With DD-PBE0 on HSE06 geometries, we obtain for Zr on Si's site next to a vacancy of O in α-quartz SiO2 (P3221) (charge +1, spin 1/2, about C1 symmetry, nucleus: O with 2 Si at 1.59 to 1.64 Å, 1.59 Å from the atom with the most spin) (remark: this charge is never the stable one) an isotropic ¹⁷O HFCC of -54.3 MHz, a ¹⁷O anisotropic hfi parameter (A∥ − a)/2 of -9.37 MHz, a quadrupolar coupling constant χ of oxygen-17 of -5.23 MHz and a spin density integrated over the atom's Voronoi cell of 0.061 electrons.
With HSE06, we obtain for La on Hf's site in monoclinic HfO2 (P21/c) (charge +1, spin 1, about C1 symmetry, nucleus: O with 1 O at 2.10 Å and 4 Hf at 2.20 to 2.45 Å, 2.1 Å from the atom with the most spin) (remark: a lower, rearranged state exists) an isotropic ¹⁷O HFCC of -37.3 MHz, a ¹⁷O anisotropic hfi parameter (A∥ − a)/2 of -36.4 MHz, a quadrupolar coupling constant χ of oxygen-17 of -7.12 MHz, a quadrupolar asymmetry parameter ηQ of 0.06, a spin density integrated over the atom's Voronoi cell of 0.447 electrons and a net s-electron spin within the atom's projector augmented-wave sphere of 0.012 electrons.
Calculations on magnesium on the zirconium site (Mg_Zr) in monoclinic ZrO2 (charge -1, spin 1/2, about C1 symmetry, nucleus: O with 2 Zr at 1.99 to 2.02 Å and 1 Mg at 2.14 Å, 2.76 Å from the atom with the most spin) with DD-PBE0 on HSE06 geometries (remark: this charge is never the stable one) yield an isotropic ¹⁷O HFCC of -3.54 MHz, a ¹⁷O anisotropic hfi parameter (A∥ − a)/2 of -4.63 MHz, a quadrupolar coupling constant χ of oxygen-17 of 1.10 MHz and a spin density integrated over the atom's Voronoi cell of 0.025 electrons.
With r²SCAN on HSE06 geometries, we obtain for a defect pair of nitrogen on the oxygen site and aluminum on the gallium site (N_O–Al_Ga) in InGaZnO4 (No. 10) (Ga and Zn ordered in rows, charge +2, spin 1/2, on the O site with 2 Ga and 2 Zn at a mean 1.99 Å, about Cs symmetry, nucleus: O with 2 Ga at 1.86 to 1.93 Å and 1 Zn at 2.06 Å, 3.09 Å from the atom with the most spin, mean of 2 alike) (remark: in a test radical the isotropic part was over 25% off the all-electron value) an isotropic ¹⁷O HFCC of -4.89 MHz and a ¹⁷O anisotropic hfi parameter (A∥ − a)/2 of -2.38 MHz.
With PBEsol on HSE06 geometries, we obtain for a defect pair of an oxygen self-interstitial and an oxygen self-interstitial (O_i–O_i) in α-Al2O3 (No. 167) (charge -1, spin 1/2, about C1 symmetry, nucleus: O with 3 Al at 1.80 to 1.86 Å, 2.19 Å from the atom with the most spin) (remark: this charge is never the stable one) an isotropic ¹⁷O HFCC of -13.5 MHz, a ¹⁷O anisotropic hfi parameter (A∥ − a)/2 of -12.9 MHz, a quadrupolar coupling constant χ of oxygen-17 of 3.27 MHz and a spin density integrated over the atom's Voronoi cell of 0.074 electrons.